Simulation summary

DFT (r2SCAN) predicts that YAg3Ga3 in P21/m has an intraband plasma frequency of 3.72 eV, a root mean square (RMS) electron velocity on the Fermi surface of 5.49 ×10⁵ m/s, a product of resistivity and mean free path of 21.0 ×10⁻¹⁶ Ω m², a smallest principal plasma frequency of 2.87 eV, a ħω_p (max) of 4.23 eV and a resistivity scaling figure of merit ρλ for the best axis of 16.8 ×10⁻¹⁶ Ω m².
DFT (r2SCAN) gives SnIn4Sr5 in P4/mmm, tetragonal an intraband plasma frequency of 4.88 eV, a root mean square (RMS) electron velocity on the Fermi surface of 7.90 ×10⁵ m/s, a product of resistivity and mean free path of 17.0 ×10⁻¹⁶ Ω m², a smallest principal plasma frequency of 3.80 eV, a ħω_p (max) of 5.34 eV and a resistivity scaling figure of merit ρλ for the best axis of 14.5 ×10⁻¹⁶ Ω m².
DFT (r2SCAN) predicts that SnPt2La2 in P4/mbm, tetragonal has an intraband plasma frequency of 3.75 eV, a root mean square (RMS) electron velocity on the Fermi surface of 5.56 ×10⁵ m/s, a product of resistivity and mean free path of 20.4 ×10⁻¹⁶ Ω m², a smallest principal plasma frequency of 3.32 eV, a ħω_p (max) of 4.50 eV and a resistivity scaling figure of merit ρλ for the best axis of 15.3 ×10⁻¹⁶ Ω m².
DFT (r2SCAN) gives AlGa2Cu5 in I4/mmm, tetragonal an intraband plasma frequency of 7.97 eV, a root mean square (RMS) electron velocity on the Fermi surface of 12.2 ×10⁵ m/s, a product of resistivity and mean free path of 9.70 ×10⁻¹⁶ Ω m², a smallest principal plasma frequency of 7.84 eV, a ħω_p (max) of 8.03 eV and a resistivity scaling figure of merit ρλ for the best axis of 9.48 ×10⁻¹⁶ Ω m².
DFT (r2SCAN) gives Cu2Ni3 in R-3m, rhombohedral an intraband plasma frequency of 5.40 eV, a root mean square (RMS) electron velocity on the Fermi surface of 4.50 ×10⁵ m/s, a product of resistivity and mean free path of 8.11 ×10⁻¹⁶ Ω m², a smallest principal plasma frequency of 4.17 eV, a ħω_p (max) of 5.92 eV and a resistivity scaling figure of merit ρλ for the best axis of 6.65 ×10⁻¹⁶ Ω m².
DFT (r2SCAN) gives NiAl3 in Pnma an intraband plasma frequency of 4.91 eV, a root mean square (RMS) electron velocity on the Fermi surface of 6.99 ×10⁵ m/s, a product of resistivity and mean free path of 15.5 ×10⁻¹⁶ Ω m², a smallest principal plasma frequency of 4.66 eV, a ħω_p (max) of 5.30 eV and a resistivity scaling figure of merit ρλ for the best axis of 13.1 ×10⁻¹⁶ Ω m².
DFT (r2SCAN) gives GaIn2Ca2 in C2/m, monoclinic an intraband plasma frequency of 3.08 eV, a root mean square (RMS) electron velocity on the Fermi surface of 5.90 ×10⁵ m/s, a product of resistivity and mean free path of 31.6 ×10⁻¹⁶ Ω m², a smallest principal plasma frequency of 2.05 eV, a ħω_p (max) of 4.17 eV and a resistivity scaling figure of merit ρλ for the best axis of 17.2 ×10⁻¹⁶ Ω m².
DFT (r2SCAN) gives IrNiLa2 in P21/m, monoclinic an intraband plasma frequency of 4.11 eV, a root mean square (RMS) electron velocity on the Fermi surface of 5.30 ×10⁵ m/s, a product of resistivity and mean free path of 16.0 ×10⁻¹⁶ Ω m², a smallest principal plasma frequency of 3.31 eV, a ħω_p (max) of 4.52 eV and a resistivity scaling figure of merit ρλ for the best axis of 13.6 ×10⁻¹⁶ Ω m².